Calculated properties

With r2SCAN, we obtain for an In atom (neighbours O at 2.11, 2.14, 2.14, 2.16 and 2.43 Å; H at 1.89 Å; nearest metal In at 3.23 Å; 1.89 Å from the defect) at interstitial H (charge -1; as H on metal; nearest metals In at 1.9 Å, In at 1.9 Å, In at 2.6 Å, In at 2.6 Å and In at 3.8 Å) in amorphous form of In$_{2}$O$_{3}$ (remark: not checked against measurements; a learned potential made the glass; usually not the lowest form at this charge; without the cell's charged background, about 0.2 eV higher per unit of positive charge; with the core hole its sign may differ) an In 1s binding energy shift in the initial-state approximation, relative to the In mean in the pristine film of -0.10 eV and an initial-state In 1s core-level shift (CLS) from the same atom's binding energy in the pristine structure of -0.11 eV.
Calculations on single Pd atom on suspended pristine single-layer h-BN, 2% biaxial tension applied (at the top of the penetration barrier) with r2SCAN+rVV10 yield a distortion energy of the sheet of 10.64 eV.
With RPBE//r2SCAN+rVV10, we obtain for the reaction O-AlMe2* + H2O + H2O → O-AlMe(OH)* + CH4 + H2O (co-reactant's ligand exchange; following O-H* + AlMe3 → O-AlMe2* + CH4; the grafted Al is bonded to one O and one OH of the surface) on α-cristobalite SiO$_{2}$(101) terminated by 4.9 non-geminal single silanol groups per nm² (slab model with a 1.63 nm² lateral cell) (remark: r2SCAN+rVV10 missed its lab check on barriers) an E$_{TS}$ − E(separated reactants) of -0.22 eV, a reverse activation barrier measured from the adsorbed final state of 1.31 eV and an energetic span δE, max(E$_{j}$ − E$_{i}$) with state j after state i, desorption included of 0.35 eV.
With transition-state theory on optB88-vdW//r2SCAN+rVV10, we obtain for the reaction GaMe3 → C3H8Ga* + H* (by C-H scission, with the H going to the surface's N; GaMe3 = trimethylgallium) on bare (100) face of TiN (1.16 nm² supercell, gas pressure 10 Pa) (remark: r2SCAN+rVV10 missed its lab check on sticking probabilities; the product can fall back, so it assumes a further step that takes 1 s; with estimated vibrations) a log₁₀ of the net reaction rate per surface site (s⁻¹) at 150 °C, side reactions ignored of -14.9, a log₁₀ of the net reaction rate per surface site (s⁻¹) at 250 °C, side reactions ignored of -14.6, a log₁₀ of the net reaction rate per surface site (s⁻¹) at 350 °C, side reactions ignored of -14.7 and a log₁₀ of the net reaction rate per surface site (s⁻¹) at 450 °C, side reactions ignored of -14.7.
With DD-RSH-CAM + a hydrogenic model with r2SCAN's band mass, we obtain for a zirconium atom occupying an indium lattice site in ZnInGaO$_{4}$ [R3m] (remark: less sure for a partly filled d or f shell; the host's gap may be too wide; this method missed its lab check) an ε(+1/0) − E$_{v}$ of 4.44 eV and an E$_{c}$ − ε(+1/0) of 0.03 eV.
With r2SCAN, we obtain for a nitrogen atom occupying an oxygen lattice site paired with a vacant oxygen site in beta-Ga$_{2}$O$_{3}$ [C2/m] (most stable geometry for each charge state) (remark: not checked against measurements) a P$_{min}$ (q = +1, E$_{F}$ at VBM), lowest principal value of the elastic dipole tensor P$_{ij}$ (P > 0 for expansion) of 5.7 eV, an elastic dipole P$_{mid}$ (intermediate eigenvalue, positive for outward expansion of the crystal), charge +1, E$_{F}$ = VBM of 6.6 eV and a largest eigenvalue of the defect force-dipole tensor at charge +1, with the Fermi level at the valence band edge (positive when the defect expands the lattice) of 12.1 eV.
Calculations on the CH$_{3}$CH$_{2}$CHC–ScSi(010) adsorption system (scandium/silicon surface termination, Miller indices in the c < a < b setting) with RPBE//rev-vdW-DF2 (remark: the same calculation in rev-vdW-DF2 missed its lab check; the program warned about an electronic state) yield a formation energy relative to CH$_{4}$(g) and H$_{2}$(g) of 4.66 eV.
With r2SCAN+rVV10//rev-vdW-DF2, we obtain for the reaction Sc(CH3NC(CH3)NCH2)(Me-amd)2* → Sc(Me-amd)2* + CH3NC(CH3)NCH2* on Al/Sc-terminated Al3Sc(111) (Me-amd: N,N'-dimethylacetamidinate) (remark: the same calculation in rev-vdW-DF2 missed its lab check; the barrier may be too low, as DFT didn't follow the whole path) an activation energy (E$_{a}$) relative to the adsorbed reactant state of 0.55 eV.